Calculations on F⁻-induced Si–Si bond scission in the silicon model cluster SiH₂(SiH₃)–SiH₃ in water (2 extra explicit H2O, [etchant] = 1 M, associative pathway) with ωB97M-V/C-PCM//B3LYP-D4 (remark: this method missed its lab check) yield a free energy of the pre-reaction complex with respect to the isolated reactants at 25 °C of 30.9 kJ mol⁻¹, a free energy of the Si–F bond-forming transition state TS1 relative to the isolated reactants at 25 °C of 45.9 kJ mol⁻¹, a Gibbs free energy of the first intermediate (adduct) relative to the separated reactants at 25 °C of 36.4 kJ mol⁻¹, a ΔG(IM2) relative to isolated reactants (bond cleaved, new group on central atom, T = 25 °C) of 68.2 kJ mol⁻¹, a TS3 free energy relative to the reactants at infinite separation (Si-O bond-forming step with H transfer, T = 25 °C) of 73.7 kJ mol⁻¹ and a G_rel of the product complex (25 °C, reference: infinitely separated reactants) of -41.7 kJ mol⁻¹. With PBE0-D3(BJ)//ωB97X-D3(BJ), we obtain for the gas-phase metathesis reaction between V(N(CH₃)₂)4 and SiH₂Cl₂ yielding V(N(CH₃)₂)3Cl plus SiH₂ClN(CH₃)₂ (remark: not checked against measurements) an enthalpy of reaction at 298 K of -58.7 kJ mol⁻¹. With r2SCAN, we obtain for SiC (silicon carbide) (P6₃mc) (6H polytype, pure shear stress on the (0001) plane in the [2-1-10] direction) a Si-C bond length (most elongated bond of this type) under a shear strain of 0% of 1.884 Å, a Si-C bond length (most elongated bond of this type) under a shear strain of 1.4% of 1.888 Å, a Si-C bond length (most elongated bond of this type) under a shear strain of 3.5% of 1.895 Å, a Si-C bond length (most elongated bond of this type) under a shear strain of 7% of 1.907 Å, a Si-C bond length (most elongated bond of this type) under a shear strain of 10.5% of 1.920 Å and a Si-C bond length (most elongated bond of this type) under a shear strain of 14% of 1.934 Å. Calculations on N at the Σ19 (331)[1-10] symmetric tilt grain boundary in fcc Cu (interstitial solute, 3.59×10¹⁴ atoms/cm²) with LAK + Landauer transport (remark: the same calculation in r2SCAN missed its lab check on pure metals' clean boundaries; may not be converged) yield a solute-induced increase in specific grain boundary resistance of 0.283 fΩ m², a specific resistance (resistance × area) of 0.547 fΩ m², an average electron reflection coefficient of 38.7 % and a Landauer–Büttiker conductance per unit area of 0.7085 ×10¹⁵ S/m². With r²SCAN ΔSCF on r²SCAN+rVV10 geometries, we obtain for a surface Al atom (bonded to 3 O and F, and to F of the adsorbate; 3.2 Å below the adsorbate-free surface's top heavy atom) beside reacted F2 (split into 2 × F (on Al)) on amorphous Al₂O₃ with a surface fluorine density of 7.2 nm⁻² (surface concentration Γ = 0.90 nm⁻²) (remark: its lab check passed, but had no case like this; one small patch, and a learned potential made the glass; the surface is metastable, as it has a lower form; other products may be lower) an Al 2p3/2 binding energy shift relative to the substrate peak of 0.89 eV, an Al 2p3/2 XPS shift due to initial-state effects, measured from the substrate's own peak of 0.54 eV and a ΔBE_final(Al 2p3/2) vs. substrate peak of 0.35 eV. Calculations on the first intermediate in the aqueous cleavage of the Si-Si bond of Si(OH)3-Si(GeH3)3 (a cluster model of SiGe) by F⁻ (3 further explicit waters, etchant at 1 mol/L, associative path; at this point: adduct) with B3LYP-D4/C-PCM yield a length of the Si–Si bond to the leaving group of 2.357 Å, an interatomic distance between Si and F in the new bond of 1.831 Å and an angle between the newly formed bond and the leaving-group bond of 87 °. With transition-state theory on PBEsol with r²SCAN+rVV10's prefactor, we obtain for an isolated Mn adatom at the A-type step (square microfacet) of Zn(0001) (remark: the same calculation in r2SCAN+rVV10 missed its lab check on barriers; the adatom is metastable, as it's lower once it enters or rearranges the surface; the prefactor is assumed, and may be tenfold off) an exchange-mediated step-descent rate per path, 25 °C of 4.6e+09 s⁻¹, an exchange-mediated step-descent rate per path, 100 °C of 1.6e+10 s⁻¹ and an exchange-mediated step-descent rate per path, 250 °C of 7.1e+10 s⁻¹. Calculations on one impact of a neutral 25 eV Ar atom on β-Si₃N₄(0001) carrying 6.0 Si–H/nm² and 6.0 NH/nm² (θi = 0°, b = 0.10 Å from H at +0.6 Å and 0.53 Å from N at −0.2 Å relative to the top, T_slab = 0 K) with PBEsol molecular dynamics (remark: not checked against measurements; one trajectory, not a mean) yield a number of substrate bonds left broken of 0.00. Calculations on a free-standing (011) film of 10 cation layers cut from polar orthorhombic (Pca21) ZrO2 (polar axis c, bare) with r²SCAN+rVV10 (remark: not checked against measurements; it may have no barrier to the lower form; only metastable) yield an average cation Bader charge in cation layer 7 (counted from the positive polar surface) of 2.68 e, an average cation Bader charge in cation layer 8 (counted from the positive polar surface) of 2.68 e, an average cation Bader charge in cation layer 9 (counted from the positive polar surface) of 2.66 e and an average cation Bader charge in cation layer 10 (counted from the positive polar surface) of 2.62 e. Calculations on W_Ga in beta-gallium oxide (C2/m) (charge +1, spin 1, on the Ga site with 6 O at a mean 2.00 Å, about C1 symmetry, nucleus: Ga with 6 O at 1.91 to 2.14 Å, 3.16 Å from the atom with the most spin) with DD-PBE0 on HSE06 geometries (remark: the isotropic part lacks core polarization) yield a gallium-69 contact hyperfine constant of 70.9 MHz and a ⁶⁹Ga anisotropic hyperfine parameter b (A∥ = a + 2b) of 1.31 MHz. Calculations on the band of the O-H stretch of OH bonded to Si (one mode per cell) at the reacting site after the step Sn-O-H* + HfCl4 → Sn-O-HfCl3* + HCl (earlier: SnCl4 binds at O-H and loses Cl as HCl, then H2O replaces the grafted group's Cl with OH, releasing HCl (three times)) on OH-terminated α-cristobalite SiO₂(101) with 4.9 single Si-OH groups per nm² (slab model with a cell area of 1.6 nm²) with rev-vdW-DF2 (remark: such values missed their lab check in r2SCAN+rVV10; the product may have lower forms) yield a harmonic vibrational wavenumber ν̃ of 3674 cm⁻¹. Calculations on CH₃N(CH₃)CH₂CH₂N(a) → CH₃N(CH₂)CH₂CH₂N(a) + H(a) on CoSi₂(110)-Co/Si with r²SCAN+rVV10//rev-vdW-DF2 (remark: the same calculation in rev-vdW-DF2 missed its lab check) yield an activation energy from the adsorbed reactant of 1.04 eV. Calculations on the adsorbed product of the step ZnEt* → Zn* + Et* (earlier: ZnEt2 dissociates at its bond to Et) on bare TiN(100) (coverage 0.86 per nm²) with r²SCAN on r²SCAN+rVV10 geometries (remark: the product may have lower forms) yield a work function after adsorption of 3.30 eV. Calculations on RuSi (ruthenium monosilicide) (Pm-3m) (under uniaxial tension along [211], all other stress components relaxed) with r2SCAN (remark: not checked against measurements; in r2SCAN an instability sets in before the peak) yield an engineering tensile strain at peak stress of 20 %. With r²SCAN+rVV10, we obtain for the reaction O-H* + SiH4 → O-SiH3* + H2 (first ligand exchange) on hydroxylated m-HfO₂(-111) surface with 2.3 nm⁻² terminal and 2.3 nm⁻² bridging OH (computational cell spanning 1.31 nm^2) a top of the slab's occupied states referenced to vacuum before the step of -7.02 eV, a pre-reaction slab LUMO (vs. vacuum) of -2.18 eV, a slab HOMO energy vs. vacuum after reaction (any gas-phase product removed) of -7.11 eV and a slab LUMO energy relative to vacuum after the reaction step (any gaseous product removed) of -2.30 eV. With r²SCAN on r²SCAN+rVV10 geometries, we obtain for two paired substitutional Mg on Zn sites at the 180° domain boundary on the (21-30) plane in wurtzite ZnO (kinked IDB*, kink spacing 2½ cells, migrating by kink motion, charge state 0, defect at fractional coordinates (0.333, 0.667, 0) and (-0.667, -0.333, 0) of the nonpolar parent cell, one defect per 89 Å² of wall) (remark: not checked against measurements) an Ea for domain-wall motion past the defect (overall, easy direction) of 0.516 eV, a maximum cumulative energy rise as the domain wall passes the defect, harder direction of 0.516 eV and a pristine-wall migration barrier for the same area of wall of 0.486 eV.